First-principles data

Task: estimate the DFT-PBEsol result for the (11-20) surface of Al2As3B (P3m1, No. 156) (3.8 Å slab).
Answer: electron affinity 4.0 eV

Task: estimate the rev-vdW-DF2 result for a freestanding sheet of AsN (arsenic nitride) (Cmc21, No. 36) (layer count 1).
Answer: electron affinity 3.4 eV

In experiments on GaAs (cubic, F-43m), the electron affinity is 4.07 eV.
Q: What does DFT-PBEsol give for the (11-20) surface of wurtzite gallium arsenide (4.0 Å slab)?
A: The electron affinity is 3.8 eV.

In experiments on ZrO2 (phase not stated), the electron affinity is 2.07 eV.
Q: What does revPBE give for the (001) surface of monoclinic zirconia (10.4 Å slab)?
A: The electron affinity is 3.2 eV.